- hexagonal Ni2P: DFT (r2SCAN) relative mass increase Δm/m0 for the first S uptake step 21.6 %